formula & space group & case & theory & remark & result \\
\hline
amorphous In-Ga-Zn oxide (In:Ga:Zn = 2:1:2) & - & O atom (neighbours Zn at 1.99 Å (which has 4 O), In at 2.18 Å (4 O), In at 2.24 Å (5 O), In at 2.31 Å (6 O)), defect-free, quenched sample 6, 1 eV broadening, energy scale calibrated to ZnO's measured peak & r²SCAN with half a core hole & such values missed their lab check; a learned potential made the glass & photon energy at which the O K-edge absorption cross section first reaches 0.25 Mb 531.60 eV; normalized first moment of the O K-edge XAS spectrum over 528–548 eV 538.11 eV; photon energy of the 1st of 2 absorption maxima at the oxygen K edge 533.4 eV; energy position of oxygen K-edge XANES peak 2 of 2 536.1 eV \\
zinc-blende GaAs & F-43m & C on As's site next to a vacancy of As, net spin 1 μB at charge +1 and 0 μB at charge 0 & HSE06 & one charge is never the lowest (negative U) & E(1+/0) - E$_{VBM}$ 0.07 eV; E$_{CBM}$ - E(1+/0) 1.28 eV \\
amorphous InGaZnO4 of low density (5.53 g/cm³) & - & Zn atom (bonded to 4 O; 3.74 Å from the defect) at an O vacancy with one H 2.6 Å away (charge -1; as H on metal; the missing O was bonded to 2 In and 1 Zn; the metals nearest to the vacant site are In at 1.5 Å, In at 1.9 Å, Zn at 3.3 Å, Zn at 3.4 Å and Zn at 3.5 Å) & r2SCAN & not checked against measurements; a learned potential made the glass; the structure isn't a minimum in HSE06; metals trap two of the electrons, and in HSE06 such forms are almost never as stable as charge +1; without the cell's charged background, about 0.2 eV higher per unit of positive charge; with the core hole its sign may differ & initial-state Zn 1s core-level binding energy shift relative to the Zn average in the defect-free film 0.02 eV; initial-state Zn 1s core-level binding energy shift relative to the same atom in the defect-free structure -0.35 eV \\
aqueous oxidation of the Si-Si bond of SiH2-SiH2 in the ring SiH2(SiH2)5 (a cluster model of amorphous silicon) by H2O2 & - & 3 further explicit waters, etchant at 1 mol/L, multistep oxidation & ωB97M-V/SMD//B3LYP-D4 & this method missed its lab check & Gibbs free energy of activation ΔG‡ at 25 °C for the greatest climb from the reactants or any previously reached minimum 128.7 kJ mol⁻¹; per-bond log10 TST rate (rate in s⁻¹) for 1 M etchant at T = 25 °C -9.7; dilute-limit log k at 25 °C (k = second-order Eyring rate constant per bond in M⁻¹ s⁻¹) -9.7 \\
hydroxylated anatase TiO$_2$ (001) facet with 4.7 singly coordinated OH groups per nm² & - & C atom (in CHO2; bonded to H and 2 O) of the adsorbed product of the step OH* + HCOOH → O2CH* + H2O, coverage 0.78 per nm² & r²SCAN on r²SCAN+rVV10 geometries & the real surface's full reconstruction is left out; the product may have lower forms & Bader atomic charge q(C) in the electronic ground state 1.66 e \\
hydroxylated alpha-phase Al$_2$O$_3$ (0001) with 15.3 × 10¹⁴ bridging OH groups per cm² & - & Br atom (in Br5Ta; bonded to Ta; accepting 2 H bonds from O; one of 5 alike) of reacted TaBr5 (turned into Br5HOTa (with OH from the slab, with no bond to the surface)), coverage 0.73 per nm² & PBEsol ΔSCF on r²SCAN+rVV10 geometries & not checked against measurements; other products may be lower & core-level Br 3d5/2 binding-energy shift relative to Br bonded to Ta in gaseous TaBr$_5$, a mean over 5 such atoms -2.86 eV \\
Al3Zr & I4/mmm & free-standing 0.44 nm thick (101) film, D023 structure, 9 atomic layers, both faces Al-terminated and cut 0.49 Å above the next Al layer & PBEsol on rescaled r²SCAN geometries & this method missed its lab check on elements' work functions; the relaxation wasn't fully converged & Φ 4.37 eV \\
Si-I & - & Sb$_{Si}$–Si$_{i}$ center, net spin 0 μB at charge +1 and 1 μB at charge 0, in a metastable form at charge +1 & r2SCAN & it has rearranged away from the named sites; one charge would lose its carrier to a band; such values missed their lab check & full width at half maximum of the emission band at 0 K for electron capture at charge +1 0.05 eV \\
dissociation of adsorbed BH$_3$ into adsorbed BH$_2$ and H on B-precovered Ru(10$\bar{1}$5) (11.8 B atoms per nm²) & - & 1.35 nm² cell & harmonic transition-state theory on optB88-vdW//rev-vdW-DF2 & the same calculation in rev-vdW-DF2 missed its lab check on clean surfaces' barriers & log10(k$_1$/s⁻¹), forward step, T = 200 °C 11.9; log10(k$_1$/s⁻¹), forward step, T = 300 °C 12.2; log10(k$_1$/s⁻¹), forward step, T = 400 °C 12.4; log10 of the reverse reaction rate per site in s⁻¹ at unit coverages and 300 °C 9.9; log10 of the reactive sticking probability at 300 °C 0.0 \\
monoclinic ZrO$_2$ & P2$_1$/c & Cl$_{O}$–La$_{Zr}$ center, charge -1, spin 1/2, on the O site with 3 Zr at a mean 2.09 Å, about C1 symmetry, nucleus: O with 4 Zr at 2.11 to 2.38 Å, 2.13 Å from the atom with the most spin & DD-PBE0 on HSE06 geometries & the sign means little, as η is near 1 & ¹⁷O nuclear quadrupole coupling e²Qq/h 0.49 MHz \\
hydroxylated monoclinic HfO2(-111), with 2.3 terminal OH and 2.3 bridging OH per nm² & - & band of the O-H stretch of OH bonded to Hf (one mode per cell) at the reacting site before the step O-H* + ZrCl4 → O-ZrCl3* + HCl, 1.3 nm² cell & PBEsol & not checked against measurements & out-of-plane IR intensity per cell 10 km/mol \\
amorphous InGaZnO_x (In/Ga/Zn molar ratio 1/3/6) & - & Zn atom (bonded to 4 O; 3.70 Å from the defect) at an O vacancy with one H 3.6 Å away (charge -1; as H on metal; the missing O was bonded to 4 Zn; the metals nearest to the vacant site are Zn at 1.6 Å, In at 1.6 Å, Zn at 1.9 Å, Zn at 3.3 Å and Zn at 3.5 Å) & r2SCAN & such values missed their lab check; a learned potential made the glass; metals trap two of the electrons, and in HSE06 such forms are almost never as stable as charge +1 & ⁶⁷Zn quadrupolar coupling constant C_Q 18.0 MHz; EFG tensor asymmetry 0.62 \\
the gas-phase dissociative ionization e⁻ + VCpF → VCp⁺ + F + 2 e⁻ & - & - & B2GP-PLYP-D3(BJ)//ωB97X-D3(BJ) & not checked against measurements & thermochemical reaction threshold ΔE(0 K) 12.25 eV \\
amorphous In-Ga-Zn oxide (In:Ga:Zn = 3:1:2) & - & Zn atom (neighbours O at 1.96, 1.96 and 1.97 Å; H at 1.62 Å; nearest metal Ga at 2.91 Å; 1.62 Å from the defect) at an O vacancy holding two H (charge 0; as two H on metals; the missing O was bonded to 1 In and 2 Zn; nearest metals Zn at 2.0 Å, In at 2.0 Å, Zn at 2.3 Å, In at 3.2 Å and Ga at 3.5 Å) & LAK on r²SCAN geometries & such values missed their lab check; a learned potential made the glass & ⁶⁷Zn quadrupolar coupling constant C_Q 24.7 MHz; EFG tensor asymmetry 0.61 \\
SiH$_2$Cl$_2$* on Si-terminated RhSi(011) (MnP prototype, b < a < c) at a preadsorbed F coverage of 17.7 nm⁻² & - & 1.58 nm² cell & rev-vdW-DF2 & the surface itself rearranges; the layer rearranges into a lower form than its reference; an adsorbed state may be short-lived; the layer has a lower arrangement that the search missed; may include a further rebuilding of the surface & intra-adsorbate Cl–Si bond length 2.06 Å; intra-adsorbate Si–H bond length 1.48 Å \\
bromellite (BeO) & - & P$_{O}$, charge -1 & HSE06 (partly with r²SCAN force constants) + T-matrix & not checked against measurements; the defect's scattering is probably a little low; a charged defect's resonance can depend on the cell's size; the change in the bonds probably reaches beyond the atoms calculated & ν$_{res}$, lowest resonant scattering frequency of phonons, sharp or broad, from phase shifts 7.8 THz \\
adsorbed Rh(CH$_2$CHCH$_2$)(CO) on RhAl(110) (mixed Al/Rh termination, AlCl precoverage 4.9 nm⁻²) & - & 1.01 nm² cell & rev-vdW-DF2 & this method missed its lab check on clean surfaces; an adsorbed state may be short-lived & formation energy (reference phases: Rh(s), CH$_4$(g), H$_2$O(g), H$_2$(g)) 3.14 eV; change in adsorbate binding energy from the clean surface (positive = weakened, negative = strengthened) -0.30 eV \\
aqueous-phase oxidation of the Ge-H bond in the GeH$_2$(GeH$_3$)-H cluster model of Ge by the ClO⁻ anion & - & 3 further explicit waters, etchant at 1 mol/L, one-step oxidation & r²SCAN-D4/SMD//B3LYP-D4 & this method missed its lab check & ΔG$_{RC}$ relative to isolated reactants (T = 25 °C) 30.8 kJ mol⁻¹; Gibbs energy of the transition state relative to the separated reactants (Ge-O forms, H-O forms, Ge-H breaks and O-Cl breaks, 25 °C) 79.1 kJ/mol; Gibbs free energy change from the separated reactants to the product complex at 25 °C -312.6 kJ mol⁻¹ \\
Ge(111) surface with each topmost Ge atom bonded to one H atom & - & etch step (*Ge)GeHF2 → *GeF + GeHF(g) (GeHF leaving), 1.25 nm² cell & HSE06-D3(BJ)//r²SCAN+rVV10 with a ωB97M-V cluster correction & r2SCAN+rVV10 missed its lab check on barriers; the products lie above the transition state; the saddle covers only part of the step & E$_{act}$ 1.44 eV; overall activation energy (maximum energy rise from any state to any later state, desorption included) 1.83 eV \\
the aqueous cleavage of the Si-N bond of Si(NH2)3-N(CH3)SiH3 (a cluster model of SiCN) by water & - & 3 further explicit waters, in pure water, associative path & PBE0-D3(BJ)/SMD//B3LYP-D4 & this method missed its lab check; in ωB97M-V/SMD it lies below a neighboring minimum, so is no barrier from that side & relative Gibbs energy of TS4 (hydrogen transfer, 25 °C, separated reactants taken as zero) 23.3 kJ mol⁻¹ \\
ordered Hf$_{0.5}$Zr$_{0.5}$O$_2$ & Pc & Al$_{Zr}$–La$_{Zr}$ center, an ordered alloy, in its lowest form at each charge & DD-r²SCAN & not checked against measurements & lowest principal elastic dipole moment at charge -2 and E$_F$ = E$_v$ (positive sign: defect expands the lattice) 2.2 eV; P$_2$ (principal elastic dipole components ordered P$_1$ ≤ P$_2$ ≤ P$_3$, positive = expansive), q = -2, E$_F$ = E$_{VBM}$ 13.5 eV; largest eigenvalue of the defect force-dipole tensor at charge -2, with the Fermi level at the valence band edge (positive when the defect expands the lattice) 23.6 eV \\
Si$_2$CN$_4$ & Aea2 & Pd$_{Si}$ & r2SCAN & - & shortest Pd–N bond length, q = +1 1.96 Å; Pd off-site displacement, q = +1 0.37 Å; shortest Pd–N bond length, q = 0 2.00 Å; Pd off-site displacement, q = 0 0.42 Å; shortest Pd–N bond length, q = -1 2.01 Å; Pd off-site displacement, q = -1 0.49 Å \\
polar orthorhombic (Pca21) HfO2 with Sc on 6.25% of the cation sites and compensating vacancies on 1.56% of the O sites & - & clamped to the polar phase's (111) plane at -3% biaxial strain, in its own lowest orientation, one quasi-random Hf30Sc2O63 cell & LDA & not checked against measurements & pseudocubic short-axis length 4.931 Å; median of the three pseudocubic lattice parameters 4.964 Å; longest pseudocubic lattice parameter 5.106 Å \\
the reactant complex of the gas-phase protolysis NbF5 + CH3SH → Nb(CH3S)F4 + HF & - & singlet & ωB97X-D3(BJ) & - & H–F distance (bond formed in the reaction) 2.74 Å; Mayer bond order of the H–F bond formed in the reaction 0.00 \\